DFT results

SCAN0 gives Cu$_2$SiSe$_2$S (Cmc2$_1$) a calculated VBM–CBM gap of 2.86 eV.
r²SCAN predicts that a neutral Ga-on-Mg antisite in Sr3Mg2Au4Ga2 (P-3m1) (33-atom cell) has a D(E) averaged from about 0.4 eV below to about 0.4 eV above E$_F$ of 0.514 states/eV per atom.
As measured, Gd2O3 (Ia-3) has a = 10.813 Å. PBEsol gives bixbyite Gd$_2$O$_3$ an a of 10.72 Å.
r²SCAN predicts that a neutral Sb vacancy (site 1 of 3) in Cu11Sb3 (Pm) (28-atom cell, Cu-rich) has an E$_{form}$ of 1.58 eV.
PBEsol predicts that a neutral Ag interstitial in LiAgCl2 (P-4m2) (32-atom cell) has a total spin moment per cell of 0.926 Bohr magnetons and a maximum local spin moment of 0.109 Bohr magnetons.
r²SCAN-L predicts that a sheet of Hf2S3Te (C2/m) (1 layer) (remark: doubtful) has a conduction band minimum below the vacuum level of 4.89 eV.
HSE06 gives a neutral Y$_\text{Mg}$ center in MgYCu$_4$ (F$\bar{4}$3m) (supercell size: 24 atoms) a D(E) averaged from about 0.4 eV below to about 0.4 eV above E$_F$ of 0.403 states/eV per atom.
HSE06 gives a neutral Ge$_\text{i}$ center in Ge$_2$Sb$_4$STe$_7$ (Pm) (supercell size: 28 atoms) a calculated largest eigenvalue gap in the neighborhood of the Fermi level of 0.319 eV and a calculated occupied-unoccupied gap of 0.000 eV.
r²SCAN gives Mn substituting for Zn in LiNbO3-type ZnGeO3 (R3c) (1 in 8) a substitutional energy of -0.51 eV.
BLYP predicts that Ag3PTe4 (Pmn21) has a calculated VBM–CBM gap of 0.00 eV.
HSE06 gives a Ti$_\text{Y}$ center in YCo$_2$Ga$_2$ (Cmme) (1-in-6 replacement) a substitutional energy of 1.70 eV.
HLE17 predicts that the KCO$_2$H (100) surface (Cmcm) (11.7 Å thick) has an E$_{vac}$ − E$_{VBM}$ of 8.58 eV.
r²SCAN gives a neutral Fe$_\text{Hf}$ center (next to 7 Co and 1 Fe) in Hf$_3$FeCo$_2$ (P$\bar{3}$m1) (36-site supercell, all Δμ = 0 relative to the elemental phases) an E$_{form}$ of 1.16 eV.
r²SCAN+D3(BJ) gives Si substituting for Ge in Zr2TiGeO8 (P2) (1 in 4) (remark: doubtful: it includes the strain energy of another functional's geometry) a substitutional energy of -2.72 eV.
PET-MAD-S 1.6 (machine-learned potential) gives P substituting for S (4-fold site) in MgTa2S4 (Imm2) (1 in 20) a substitutional energy of 1.45 eV.
r²SCAN predicts that P substituting for N (site 1 of 2) in Zr4N3 (P-1) (1 in 12) has a substitutional energy of 2.50 eV.
r²SCAN predicts that a (100) film of BaTiNiAs$_2$ (about 12 Å thick, with hafnium in place of the outermost titanium) has a D(E) averaged from about 0.2 eV below to about 0.2 eV above E$_F$ of 0.249 states/eV per atom, a spin polarisation near the Fermi level of -6.29 % and a maximum local spin moment of 0.386 Bohr magnetons.
r²SCAN+SOC gives HfZr$_2$TiC$_2$N$_2$ (C2/m) a calculated VBM–CBM gap of 0.00 eV.
PBEsol gives the Hf$_3$CuC (110) surface (Cmcm) (9.5 Å thick) a surface energy σ of 2.52 J/m2.
HSE06 predicts that a Cd$_\text{Cu}$ center in BaLaCuS$_3$ (Pnma) (1-in-8 replacement) has a substitutional energy of 1.37 eV.
r²SCAN predicts that Rh$_3$Bi$_2$S$_2$ (R$\bar{3}$m) has a D(E) averaged from about 0.4 eV below to about 0.4 eV above E$_F$ of 0.513 states/eV per atom.
r²SCAN gives an Ag$_\text{Ta}$ center in TaSi$_2$ (P3$_1$12) (1-in-9 replacement) a D(E) averaged from about 0.4 eV below to about 0.4 eV above E$_F$ of 0.290 states/eV per atom.
MACE-MPA-0+D3(BJ) (machine-learned potential) predicts that Hf$_3$PtS$_8$ (P2/m) has a bulk modulus B of 43 GPa.
HSE06 predicts that a neutral Te interstitial in Zn4SeTe3 (P-43m) (32-atom cell) has a calculated largest eigenvalue gap in the neighborhood of the Fermi level of 1.959 eV and a calculated occupied-unoccupied gap of 1.959 eV.
rev-vdW-DF2 predicts that ordered Hf$_{0.25}$Zr$_{0.75}$S$_2$ (Cm) has a ΔE$_f$ of -1.71 eV atom⁻¹.
r²SCAN gives BaPdCuSb2 (P4/nmm) a ΔE$_f$ of -0.72 eV atom⁻¹.
MACE-MPA-0 (machine-learned potential) predicts that Sc$_5$CoAg$_4$ (P4/mmm) has an elastic tensor component C$_{44}$ of 41.97 GPa, a Hill-averaged Poisson ratio of 0.305, an aggregate compressional wave velocity V$_P$ of 4.415 km/s, a S-wave velocity of the polycrystalline material of 2.339 km/s and a Debye temperature from elastic constants of 290.2 K.
PBEsol gives the Rh$_2$NiAl$_4$ (0001) surface (R$\bar{3}$m) (13.3 Å thick) a D(E) averaged from about 0.2 eV below to about 0.2 eV above E$_F$ of 0.360 states/eV per atom.
LDA predicts that a Sn$_\text{Ti}$ center (site 2 of 2) in Ti$_4$MnSe$_8$ (R$\bar{3}$m) (1-in-16 replacement) (remark: doubtful: it includes the strain energy of another functional's geometry) has a substitutional energy of 3.10 eV.
PET-OMat-S (machine-learned potential) predicts that Sn substituting for Ir in L10 VIr (P4/mmm) (1 in 16) has a substitutional energy of 0.94 eV.
PBEsol gives the Co$_4$Ni$_3$ (0001) surface (P6$_3$/m) (7.9 Å thick) an electron work function of 5.19 eV.
r²SCAN predicts that a Ba$_\text{Sr}$ center (site 1 of 3) in Sr$_7$Au$_3$ (P6$_3$mc) (7.14% Ba doping) has an a of 11.14 Å, a lattice parameter c of 7.269 Å, a mean distance between the dopant and its 3 nearest neighbours of 3.241 Å and a change in cell volume per atom of 1.415 %.